Computed values

formula, case, functional, calculated band gap [eV]
Ti4Fe2As3, "film with its surfaces parallel to the (010) planes, approximately 11 Å in thickness, {10-10}-oriented in the parent hexagonal frame, zirconium in place of the outermost titanium", r2SCAN meta-GGA, 0.00